Calculated properties

ferroelectric Pca2_1 Hf0.5Zr0.5O2(001) film sandwiched between Mo(110) electrodes under short-circuit conditions, 8 cation planes thick, ordered alloy, bcc Mo strained to fit the film, abrupt single-domain model, polarization counted from cubic fluorite, with 1/2 H added for each outermost cation at its top interface, polarized toward the top interface, at the interface that the polarization points toward by r2SCAN+rVV10 (remark: not checked against measurements) => areal density of Zr(film)–Mo(electrode) contacts 13.9 per nm², shortest distance from a film zirconium atom to an electrode molybdenum atom 2.84 angstrom, average Zr(film)–Mo(electrode) bond length 3.23 angstrom, areal density of Hf(film)–Mo(electrode) contacts 13.9 per nm², shortest distance from a film hafnium atom to an electrode molybdenum atom 2.86 angstrom, average Hf(film)–Mo(electrode) bond length 3.29 angstrom